Calculated properties

Crystal, System, Theory, Remark, Result
NH2N(a) → NH2(a) + N(a) on the Ni(111) facet, -, r2SCAN+rVV10//rev-vdW-DF2, not checked against measurements, reaction energy (each species adsorbed separately) -0.97 eV
Al(CH3CH(CH2)CH3)2Br(ad) → Al(CH3CH(CH2)CH3)Br(ad) + CH3CH(CH2)CH3(ad) on Al3Sc(111) (Al/Sc-terminated), -, rev-vdW-DF2, this method puts whole depositions too far uphill, reaction energy (each species adsorbed separately) -0.05 eV
the reaction CH3CHC(O)CCHC* + O* → CH2CHC(O)CCHC* + OH* on Mo(110), -, optB88-vdW//rev-vdW-DF2, not checked against measurements, reaction energy (each species adsorbed separately) 0.68 eV
SiF4_ads → SiF3_ads + F_ads on silicon-terminated Mo3Si(110), -, rev-vdW-DF2, not checked against measurements, reaction energy (each species adsorbed separately) -0.43 eV
Ru(10-15): cyclo[CCHCHCH(O)CHCH]* → cyclo[CCCHCH(O)CHCH]* + H*, -, optB88-vdW//rev-vdW-DF2, not checked against measurements, reaction energy (each species adsorbed separately) 0.01 eV
Ta(CH3)3Cl2* + H* → Ta(CH3)2Cl2* + CH4* on the N-terminated ε-TaN(10-11) surface, -, optB88-vdW//rev-vdW-DF2, this method puts whole depositions too far uphill, reaction energy (each species adsorbed separately) -0.22 eV
reaction Ni(CH2CCH2)(Cp)* → Ni(Cp)* + CH2CCH2* on Si-terminated NiSi2(111), -, optB88-vdW//rev-vdW-DF2, this method puts whole depositions too far uphill, reaction energy (each species adsorbed separately) -0.51 eV
"amorphous SiO2 with 4.1 OH per nm², carrying the product of O-H* + Mo(cht)(CO)3 → O-Mo(CO)3(cht·H)*", "reaction Mo(CO)3(cht·H)* + H2 → Mo(CO)2(cht·H)(H2)* + CO, 1.45 nm² cell", HSE06-D3(BJ)//r2SCAN+rVV10, not checked against measurements; one patch of a glass that a learned potential made; the slab has a lower form, reaction energy (from the separated reactants to the separated products) 0.93 eV
clean Cu(111) surface, "reaction SiMe3(NEt2) → C7H18NSi* + H* (by C-H scission; SiMe3(NEt2) = (diethylamino)trimethylsilane), 0.88 nm² of surface per supercell", RPBE//r2SCAN+rVV10, not checked against measurements, reaction energy (from the separated reactants to the adsorbed products) 1.38 eV
reaction Rh(cod)(Cp)* → Rh(Cp)* + cod* on Rh(211), "cod: 1,5-cyclooctadiene", rev-vdW-DF2, this method puts whole depositions too far uphill, reaction energy (each species adsorbed separately) -1.55 eV
vitreous HfSiO4, "reaction Hf-O + HCl → Hf-Cl + H-O of one molecule with one Hf-O bond, at one representative 2.11 Å Hf–O bond, attacked Hf coordinated by 6 O, leaving O by 1 Si and 2 Hf at 92° and 135° to that bond", r2SCAN on r2SCAN+rVV10 geometries, the same calculation in r2SCAN+rVV10 missed its lab check on reaction energies; a learned potential made the glass; other bonds change too; the search is unsure in glasses with a metal; the attacked bond doesn't fully break, "reaction energy (from the free gas and the empty glass, negative if favourable) 1.12 eV"
the reaction Mo(NH2)(PF3)* → Mo(NH)(PF3)* + H* on Mo/N-terminated β-Mo2N(001), -, optB88-vdW//rev-vdW-DF2, this method puts whole depositions too far uphill, reaction energy (each species adsorbed separately) -0.07 eV